Simulation summary

SrV2O10P2 (Fdd2) / r2SCAN+U / rms displacement along one axis at 0 K (Sr) 0.041 Å / rms displacement along one axis at 0 K (V) 0.038 Å / rms displacement along one axis at 0 K (P) 0.038 Å / rms displacement along one axis at 0 K (O) 0.056 Å
sodium monophosphide (P212121) / r2SCAN / rms displacement along one axis at 0 K (Na) 0.077 Å / rms displacement along one axis at 0 K (P) 0.057 Å
Sr2BiGaS5 (Cmc21) / r2SCAN+rVV10 / rms displacement along one axis at 0 K (Sr) 0.045 Å / rms displacement along one axis at 0 K (Bi) 0.035 Å / rms displacement along one axis at 0 K (Ga) 0.044 Å / rms displacement along one axis at 0 K (S) 0.054 Å
double perovskite IrPr2NaO6 / r2SCAN / rms displacement along one axis at 0 K (Na) 0.055 Å / rms displacement along one axis at 0 K (Pr) 0.034 Å / rms displacement along one axis at 0 K (Ir) 0.026 Å / rms displacement along one axis at 0 K (O) 0.057 Å
α-quartz-type GaAsO4 (P3121) / r2SCAN / rms displacement along one axis at 0 K (Ga) 0.040 Å / rms displacement along one axis at 0 K (As) 0.037 Å / rms displacement along one axis at 0 K (O) 0.062 Å
selenium monosulfide (P1) / r2SCAN+rVV10 / rms displacement along one axis at 0 K (Se) 0.051 Å / rms displacement along one axis at 0 K (S) 0.061 Å
SnHgTlKTe4 (I222) / r2SCAN+rVV10 / rms displacement along one axis at 0 K (K) 0.066 Å / rms displacement along one axis at 0 K (Tl) 0.051 Å / rms displacement along one axis at 0 K (Hg) 0.046 Å / rms displacement along one axis at 0 K (Sn) 0.041 Å / rms displacement along one axis at 0 K (Te) 0.044 Å
copper germanium sulfide (Imm2) / r2SCAN / rms displacement along one axis at 0 K (Cu) 0.052 Å / rms displacement along one axis at 0 K (Ge) 0.041 Å / rms displacement along one axis at 0 K (S) 0.050 Å
ZnCu2GeTe2S2 (Fmm2) / r2SCAN / rms displacement along one axis at 0 K (Cu) 0.053 Å / rms displacement along one axis at 0 K (Zn) 0.050 Å / rms displacement along one axis at 0 K (Ge) 0.042 Å / rms displacement along one axis at 0 K (Te) 0.038 Å / rms displacement along one axis at 0 K (S) 0.051 Å
HgCu2SiTe3S (Cm) / r2SCAN+rVV10 / rms displacement along one axis at 0 K (Cu) 0.053 Å / rms displacement along one axis at 0 K (Hg) 0.045 Å / rms displacement along one axis at 0 K (Si) 0.050 Å / rms displacement along one axis at 0 K (Te) 0.039 Å / rms displacement along one axis at 0 K (S) 0.052 Å
GeOSe (P21/c) / r2SCAN+rVV10 / rms displacement along one axis at 0 K (Ge) 0.042 Å / rms displacement along one axis at 0 K (O) 0.068 Å / rms displacement along one axis at 0 K (Se) 0.051 Å
Ge2B2O5 (P1) / r2SCAN / rms displacement along one axis at 0 K (Ge) 0.043 Å / rms displacement along one axis at 0 K (B) 0.052 Å / rms displacement along one axis at 0 K (O) 0.056 Å
RuAsO4 (I41md) / r2SCAN / rms displacement along one axis at 0 K (Ru) 0.028 Å / rms displacement along one axis at 0 K (As) 0.033 Å / rms displacement along one axis at 0 K (O) 0.052 Å
CsSiP2O7F (P21) / r2SCAN / rms displacement along one axis at 0 K (Cs) 0.048 Å / rms displacement along one axis at 0 K (Si) 0.042 Å / rms displacement along one axis at 0 K (P) 0.040 Å / rms displacement along one axis at 0 K (O) 0.057 Å / rms displacement along one axis at 0 K (F) 0.060 Å
Pt3Cs2Se4 (Fmmm) / r2SCAN+rVV10 / rms displacement along one axis at 0 K (Cs) 0.049 Å / rms displacement along one axis at 0 K (Pt) 0.035 Å / rms displacement along one axis at 0 K (Se) 0.043 Å
SnAu2BaSeS3 (P1) / r2SCAN+rVV10 / rms displacement along one axis at 0 K (Ba) 0.048 Å / rms displacement along one axis at 0 K (Au) 0.041 Å / rms displacement along one axis at 0 K (Sn) 0.041 Å / rms displacement along one axis at 0 K (Se) 0.047 Å / rms displacement along one axis at 0 K (S) 0.056 Å
MnAg2BaS4 (I222) / r2SCAN / rms displacement along one axis at 0 K (Ag) 0.053 Å / rms displacement along one axis at 0 K (Ba) 0.043 Å / rms displacement along one axis at 0 K (Mn) 0.053 Å / rms displacement along one axis at 0 K (S) 0.059 Å
W4MgO12 (P1) / r2SCAN+U / rms displacement along one axis at 0 K (Mg) 0.056 Å / rms displacement along one axis at 0 K (W) 0.026 Å / rms displacement along one axis at 0 K (O) 0.055 Å
In2MnSe2S2 (C2) / r2SCAN+rVV10 / rms displacement along one axis at 0 K (Mn) 0.052 Å / rms displacement along one axis at 0 K (In) 0.043 Å / rms displacement along one axis at 0 K (Se) 0.046 Å / rms displacement along one axis at 0 K (S) 0.055 Å
CoZr2S4 (Cm) / r2SCAN / rms displacement along one axis at 0 K (Co) 0.045 Å / rms displacement along one axis at 0 K (Zr) 0.038 Å / rms displacement along one axis at 0 K (S) 0.048 Å
AgScSe2 (P212121) / r2SCAN / rms displacement along one axis at 0 K (Ag) 0.056 Å / rms displacement along one axis at 0 K (Sc) 0.050 Å / rms displacement along one axis at 0 K (Se) 0.043 Å
Zn2P2S7 (C2) / r2SCAN / rms displacement along one axis at 0 K (Zn) 0.050 Å / rms displacement along one axis at 0 K (P) 0.047 Å / rms displacement along one axis at 0 K (S) 0.055 Å
Cu2ZnSiTeS3 (Cm) / r2SCAN / rms displacement along one axis at 0 K (Cu) 0.053 Å / rms displacement along one axis at 0 K (Zn) 0.049 Å / rms displacement along one axis at 0 K (Si) 0.048 Å / rms displacement along one axis at 0 K (Te) 0.037 Å / rms displacement along one axis at 0 K (S) 0.050 Å
ZnBiCa2O5 (Cmc21) / r2SCAN / rms displacement along one axis at 0 K (Ca) 0.049 Å / rms displacement along one axis at 0 K (Bi) 0.030 Å / rms displacement along one axis at 0 K (Zn) 0.042 Å / rms displacement along one axis at 0 K (O) 0.061 Å
VFeSe2 (P-4m2) / r2SCAN+rVV10 / rms displacement along one axis at 0 K (Fe) 0.045 Å / rms displacement along one axis at 0 K (V) 0.044 Å / rms displacement along one axis at 0 K (Se) 0.044 Å
AuLaO3 (P21/m) / r2SCAN / rms displacement along one axis at 0 K (La) 0.033 Å / rms displacement along one axis at 0 K (Au) 0.029 Å / rms displacement along one axis at 0 K (O) 0.056 Å
LiVO5Te (P212121) / r2SCAN / rms displacement along one axis at 0 K (Li) 0.091 Å / rms displacement along one axis at 0 K (V) 0.040 Å / rms displacement along one axis at 0 K (Te) 0.034 Å / rms displacement along one axis at 0 K (O) 0.063 Å
Ag2BaSiSe3S (P1) / r2SCAN+rVV10 / rms displacement along one axis at 0 K (Ag) 0.055 Å / rms displacement along one axis at 0 K (Ba) 0.042 Å / rms displacement along one axis at 0 K (Si) 0.049 Å / rms displacement along one axis at 0 K (Se) 0.046 Å / rms displacement along one axis at 0 K (S) 0.056 Å
Cu2GeTe3 (Imm2) / r2SCAN+rVV10 / rms displacement along one axis at 0 K (Cu) 0.051 Å / rms displacement along one axis at 0 K (Ge) 0.044 Å / rms displacement along one axis at 0 K (Te) 0.039 Å
SnCdSbP (Cc) / r2SCAN+rVV10 / rms displacement along one axis at 0 K (Cd) 0.047 Å / rms displacement along one axis at 0 K (Sn) 0.040 Å / rms displacement along one axis at 0 K (Sb) 0.041 Å / rms displacement along one axis at 0 K (P) 0.051 Å
KH3PO3F (P21/c) / r2SCAN / rms displacement along one axis at 0 K (K) 0.066 Å / rms displacement along one axis at 0 K (H) 0.133 Å / rms displacement along one axis at 0 K (P) 0.057 Å / rms displacement along one axis at 0 K (O) 0.075 Å / rms displacement along one axis at 0 K (F) 0.088 Å
Ba2BiMnS5 (Cmc21) / r2SCAN+rVV10 / rms displacement along one axis at 0 K (Ba) 0.040 Å / rms displacement along one axis at 0 K (Bi) 0.037 Å / rms displacement along one axis at 0 K (Mn) 0.049 Å / rms displacement along one axis at 0 K (S) 0.058 Å